First-principles data

Within harmonic transition-state theory on RPBE//rev-vdW-DF2, CH3CH(CH3)OH(ads) → CH3C(CH3)OH(ads) + H(ads) on chd-precovered (1.9 nm⁻²) Ru(0001) (1.59 nm² cell, chd: 1,3-cyclohexadiene) (remark: any barrier to entering the layer is left out; may be too fast, as any rise to the separated fragments isn't counted) is found to have a log10 of the unblocked reaction probability per gas-surface encounter at 300 °C (no blocking by the layer) of -16.1.
the reaction Ir(MeCp)(chd)* → Ir(chd)* + (MeCp)* on Ir(111) precovered with 5.6 CO per nm² (1.61 nm² cell, chd: 1,3-cyclohexadiene) was studied in harmonic transition-state theory on RPBE//rev-vdW-DF2 (remark: any barrier to entering the layer is left out; DFT didn't follow the whole path), where its log10 of the unblocked reaction probability per gas-surface encounter at 300 °C (no blocking by the layer) equals -26.5.